Calculated properties

Q: What does r2SCAN+rVV10 give for the band of the Hf-N stretch of N bonded to two C and Hf (mixed with the rock of CH3 bonded to C; skeletal bend at N bonded to two C and Hf; 2 modes per cell) at the reacting site after the step Si-H* + Hf(NEtMe)4 → Si-Hf(NEtMe)3* + HNEtMe on Si(111) with 100% of its topmost atoms present as Si–H (one H each) (supercell cross-section 1.2 nm²) (remark: not checked against measurements; this method's intensities are noisy on Si and Ge, and weak ones by twofold or more; the product may have lower forms)?
A: The infrared intensity (per cell, field normal to the surface) is 0.0 km/mol.

Task: estimate the RPBE//r2SCAN+rVV10 result for the etch step (*NH)(*O)2SiF + CH3F(g) → (*NH)(*O)SiF2 + *OCH3 (CH3F breaking the Si-O back bond; NH in place of one of the site's O neighbours) on α-cristobalite SiO2(101) with 4.9 single silanols per nm² (1.63 nm² cell) (remark: not checked against measurements).
Answer: adsorption energy before reaction (negative if bound) -0.06 eV, reaction energy (from the separated reactants to the product) 1.77 eV and reaction energy (from the separated reactants to the product, at the best site found) 1.20 eV

Q: What does r²SCAN give for vacancy-mediated migration of Na in HfN (hafnium nitride) (No. 225) (replacing hafnium, with a hafnium-site vacancy as its partner)?
A: The Bader charge of Na (at the transition state) is 0.81 e, the magnetic moment of Na (at the transition state) is 0.0 μB, the relaxation volume (at the transition state) is 3.5 Å³, the shortest Na-N distance (at the transition state) is 2.20 Å and the shortest Na-Hf distance (at the transition state) is 2.52 Å.

Task: estimate the r2SCAN+rVV10 on rescaled PBEsol geometries result for decohesion at a (0001) layer of ruthenium atoms substituting for cobalt in Co (No. 194) (ruthenium sheet concentration 4.78/nm², equivalent to 1 in every 4 primitive planar cells, neutral supercell, split at an interlayer distance of 1.98 Å) (remark: not checked against measurements).
Answer: change in the rigid work of separation per Ru atom (from the pure crystal's) -0.10 eV, peak traction (in rigid separation, estimated at PBEsol's peak opening) 35.9 GPa and relative change in the peak traction (from the pure crystal's, estimated at PBEsol's peak opening) -2.5 %

Task: estimate the r²SCAN result for V_O with added N near the a-HfO2/a-In2O3 interface (in the amorphous HfO2, 5.4 Å away from interface 1) (remark: one site in one model; a nearby site is lower; a lower state of another sort isn't counted; a lower structure may be missing; includes a wider rearrangement of the stack; not checked against measurements).
Answer: binding energy (positive if bound) relative to a free N atom (charge +2 before and after) 2.76 eV

Task: estimate the r²SCAN result for the (102)[010] symmetric tilt grain boundary in β-Sn (remark: r2SCAN puts another bulk phase lower; a lower structure may exist; may depend on the cell's size).
Answer: radius of the largest interstitial hole, to the nearest nucleus 2.73 Å

Task: estimate the transition-state theory on ωB97M-V//r2SCAN+rVV10 result for the reaction O-H* + MoO2Cl2 → O-MoO2Cl* + HCl at a full inhibitor layer of butanethiol (bound by BuSH + OH* → C4H9S* + H2O; 3.1 per nm²) on amorphous Ta2O5 with 4.7 OH/nm² (in-plane cell area 1.27 nm², pressure of the gas 10 Pa) (remark: not checked against measurements; one patch of a glass that a learned potential made; the slab has a lower form; with estimated vibrations).
Answer: log10 of the net rate per site in s⁻¹, ignoring competing reactions (250 °C) -2.9, log10 of the net rate per site in s⁻¹, ignoring competing reactions (400 °C) -2.6 and log10 of the net rate per site in s⁻¹, ignoring competing reactions (550 °C) -2.4

Q: What does r2SCAN-D4//ωB97X-D3(BJ) give for the gas-phase dissociative electron attachment e⁻ + IrCp(CO)(PMe3) → IrCp(CO)⁻ + PMe3 (remark: not checked against measurements)?
A: The thermochemical threshold energy at 0 K is 1.50 eV.

Task: estimate the binary-encounter-Bethe (BEB) theory on Hartree-Fock orbitals with an ωB97M-V threshold result for gaseous SiCl2(NiPr2) (name: dichloro(diisopropylamido)silicon) (remark: not checked against measurements).
Answer: total electron-impact ionization cross section at 50 eV 24.5 Å², total electron-impact ionization cross section at 70 eV 26.1 Å², total electron-impact ionization cross section at 100 eV 25.4 Å², total electron-impact ionization cross section at 200 eV 20.0 Å², total electron-impact ionization cross section at 500 eV 11.7 Å² and total electron-impact ionization cross section at 1000 eV 7.03 Å²

Task: estimate the B3LYP-D4/C-PCM result for the second intermediate in the aqueous cleavage of the B-N bond of B(OH)2-NHBH2 (a cluster model of boron nitride) by HF with H3O⁺ (3 further explicit waters, etchant at 1 mol/L, its parts already together, associative path; at this point: adduct).
Answer: B-N distance (bond to the leaving group) 1.500 Å, B-F distance (new bond) 1.414 Å and angle between the new bond and the bond to the leaving group 113 degrees

Q: What does optB88-vdW//rev-vdW-DF2 give for the reaction Sc(MeCp)2* → Sc(cyclo[C(CH2)CHCHCHCH])(MeCp)* + H* on Sc/Si-terminated ScSi(010) (axes c < a < b) (remark: the same calculation in rev-vdW-DF2 missed its lab check; the barrier may be too low, as DFT didn't follow the whole path)?
A: The activation barrier from the adsorbed reactant is 1.13 eV.

Task: estimate the HISS result for a threefold-coordinated N with a dangling bond (bonded to three Ga) near the HfO2/GaN(0001) interface (1.1 Å into the GaN from interface 2, the N face, (000-1), of GaN against HfO2, total charge 0, reaction: N• + H2 → N-H + H) (remark: one path at one site in one model; the released atom ends up bonded, not free; may include a change elsewhere in the stack; the start is hardly a minimum; not checked against measurements).
Answer: forward barrier 0.10 eV and reaction energy (final less initial state) -1.45 eV